First-principles data

We ran r2SCAN-D4//ωB97X-D3(BJ) on gaseous Ni(OH)(dmamp)⁺ (doublet, cation of: (1-dimethylamino-2-methyl-2-propoxo)(hydroxo)nickel) and found that its quartet–doublet electronic energy gap (EQ − ED) is 0.77 eV.
We ran r2SCAN+rVV10 on Sb on the Si site at the Pnma NiSi(010)/bilayer graphene coincidence interface (substituting for Si 1.3 Å from the interface plane, one solute atom per 1.13 nm², matched at 4:21 surface cells, rotated by 12.6°, graphene strained by 2.4% and 1%) (remark: not checked against measurements; an idealized interface, with no sites tried inside the graphene) and found that its segregation energy from substitutional solution in the NiSi bulk (negative when the solute is bound) is -1.70 eV.
When the reaction Mg-O + NH3 → Mg-NH2 + H-O of one molecule with one Mg-O bond in vitreous CaMgSi2O6 (at one 2.19 Å bond picked as typical, with the attacked Mg bonded to 6 O, and the leaving O to 1 Si, 2 Mg and 1 Ca at angles of 93°, 113° and 138° to the bond) is calculated with rev-vdW-DF2 on r2SCAN+rVV10 geometries (remark: barely checked against measurements; a learned potential made the glass; other bonds change too; probably about 0.2 eV too low, to judge by coupled cluster on molecules; the search is unsure in glasses with a metal), the ETS (vs. free gas + empty glass) is 1.78 eV.
We ran r²SCAN on a pair of substitutional ruthenium (replacing molybdenum) and interstitial hydrogen atoms in Mo (space group Im-3m, no. 229) (108-site supercell, 1.75 Å apart, sharing 2 host neighbours, H beside 3 Mo) and found that its relaxation volume change ΔV_rel on pairing is 0.1 Å^3, its maximum displacement d_max of the host atoms is 0.10 Å, its QTAIM atomic charge q(Ru) is -0.74 e, its shortest ruthenium-molybdenum distance is 2.61 Å, its offset Δr(Ru) from the lattice site is 0.30 Å and its QTAIM atomic charge q(H) is -0.42 e.
When substitutional Au on the Ti site in amorphous TiB2 (mean over sites) is calculated with RPBE on r2SCAN geometries (remark: not checked against measurements; a learned potential made the glass; other atoms move most in some hops; some hops don't start from their lowest state; some hops differ from the host atom's; some hops end in hardly any well; sites were chosen for an easy hop of the host's atom), the difference in vacancy-mediated diffusion activation energy from Ti self-diffusion, taken as barrier difference less vacancy binding energy is -1.07 eV.
When Rh(C2H4)2Cp + HBr → Rh(C2H4)2Br + CpH (gas phase) is calculated with ωB97M-V//ωB97X-D3(BJ), the quantum tunnelling correction factor at 100 °C from the Eckart model for the highest transition state is 1.1, the quantum tunnelling correction factor at 200 °C from the Eckart model for the highest transition state is 1, the quantum tunnelling correction factor at 300 °C from the Eckart model for the highest transition state is 1 and the quantum tunnelling correction factor at 400 °C from the Eckart model for the highest transition state is 1.
When an O atom (bonded to 2 Ga and 1 Zn at 1.81 to 1.95 Å) in Ga-Zn-O in the amorphous phase (Ga:Zn at. ratio 5:1) (defect-free, quenched sample 3) is calculated with r2SCAN with semicore states (remark: such values missed their lab check; a learned potential made the glass), the ¹⁷O quadrupole coupling constant (C_Q) is 4.96 MHz.
We ran HSE06 on r2SCAN geometries on an O atom (bonded to 3 In; to 4 In without the defect; 3.78 Å from the defect) at interstitial H (charge -1; as H on metal; nearest metals In at 1.9 Å, In at 2.1 Å, In at 2.9 Å, In at 3.3 Å and In at 3.4 Å) in amorphous-phase In2O3 (remark: such values missed their lab check; a learned potential made the glass; usually not the lowest form at this charge) and found that its ¹⁷O quadrupole coupling constant (C_Q) is -3.67 MHz.
We ran PBEsol on rescaled r2SCAN geometries on a freestanding (110) thin film (t = 1.46 nm) of PtAl2 (space group Fm-3m, no. 225) (7 atomic layers, 300 K, current along [001]) (remark: not checked against measurements) and found that its width-normalized ballistic conductance at ΔEF = -0.2 eV is 13.7 G₀/nm, its width-normalized ballistic conductance at ΔEF = -0.1 eV is 13.6 G₀/nm, its width-normalized ballistic conductance at ΔEF = +0.1 eV is 13.2 G₀/nm and its width-normalized ballistic conductance at ΔEF = +0.2 eV is 13.1 G₀/nm.
We ran r2SCAN+rVV10 on the etch step *TiF + HCl(g) → *TiF-Cl + H (on 1 O), where Cl is shared with Ti (HCl splitting its H-Cl bond) on fluorinated TiO2(101) (anatase) bearing 5.2 terminal F/nm² and 5.2 bridging F/nm² (at a site with one Ti that starts bonded to O at 1.86, O at 1.93, O at 1.93, O at 1.96, O at 2.00 and F at 1.98 Å, 1.16 nm² cell) and found that its Ti-Cl distance at the transition state (a bond that the reaction forms) is 3.04 Å, its scissile Cl–H bond length in the transition structure is 1.61 Å and its transition-state imaginary frequency ν‡ (lower limit) is 1015 cm⁻¹.
We ran LAK on r2SCAN geometries on a Ga atom (bonded to 4 O; 2.84 Å from the defect) at interstitial H (charge -1; as H on metal; nearest metals Zn at 1.6 Å, Zn at 1.8 Å, Ga at 2.8 Å, Zn at 2.9 Å and Zn at 2.9 Å) in amorphous Ga-Zn oxide (Ga:Zn = 1:1) (remark: such values missed their lab check; a learned potential made the glass; usually not the lowest form at this charge) and found that its ⁷¹Ga quadrupole coupling constant (C_Q) is 17.9 MHz.
We ran harmonic transition-state theory on optB88-vdW//rev-vdW-DF2 on the WSi2(112) surface reaction WF6* → WF5* + F* (tetragonal structure, Si-terminated slab, 14.5 at./nm² of preadsorbed Si) (1.24 nm² cell) (remark: the same calculation in rev-vdW-DF2 missed its lab check on clean surfaces' barriers; an adsorbed state may be short-lived; the search may have missed a lower arrangement of the layer; the saddle is mainly another motion than the bond's breaking; may be too fast, as any rise to the separated fragments isn't counted) and found that its log10 k_fwd (s⁻¹) at 200 °C is 10.9, its log10 k_fwd (s⁻¹) at 300 °C is 11.1 and its log10 k_fwd (s⁻¹) at 400 °C is 11.2.